Computed values

crystal	case	theory	remark	energy of adsorption, negative when adsorption is favorable [eV]
tBuNH2 adsorbed on α-quartz SiO2(0001) with 9.7 geminal silanols per nm²	coverage 0.70 × 10¹⁴ cm⁻², molecular state	RPBE-D3//r²SCAN+rVV10	the same calculation in r2SCAN+rVV10 missed its lab check	-0.74
InI3/hydroxylated α-Al2O3(0001), bridging OH density 15.3 nm⁻²	coverage 0.73 × 10¹⁴ cm⁻², molecular state	RPBE-D3//r²SCAN+rVV10	not checked against measurements; counts from the monomer, though the vapour can be largely dimers	-2.00
GaMe3 adsorbed on hydroxylated monoclinic HfO2(-111), with 2.3 terminal OH, 2.3 bridging OH and 2.3 H2O per nm²	coverage 0.76 × 10¹⁴ cm⁻², molecular state	ωB97M-V//r²SCAN+rVV10	not checked against measurements; a bond of the surface opens	-1.07
SiMe4 adsorbed on Si(111), with one CH3 on each top Si atom	coverage 0.87 × 10¹⁴ cm⁻², molecular state	HSE06-D3//r²SCAN+rVV10	not checked against measurements	-0.32